Computed values

Ca4BiS2Br [I4/mmm, no. 139] was studied in DFT (PBEsol), where its θD from elastic constants equals 295.6 K.